First-principles data

* InCrNbO7 [P-3, trigonal]: r2SCAN+rVV10 enthalpy of formation -2.15 eV/atom
* TaZn2Al [P4/mmm, tetragonal]: r²SCAN enthalpy of formation -0.21 eV/atom
* PbTcO3 [Cmc2_1, orthorhombic]: r²SCAN enthalpy of formation -1.47 eV/atom
* In2TeSe2 [R-3m, rhombohedral]: HSE06+D3 enthalpy of formation -0.51 eV/atom
* CaGa2Se4 [C2/m]: r2SCAN+rVV10 enthalpy of formation -1.08 eV/atom
* ScNi14Si [P4/mmm, tetragonal]: r²SCAN enthalpy of formation -0.15 eV/atom
* Nb2GaSi3 [C2, monoclinic]: r²SCAN enthalpy of formation -0.47 eV/atom
* RuSiAsP [Pmc2_1, orthorhombic]: GGA-PBEsol enthalpy of formation -0.39 eV/atom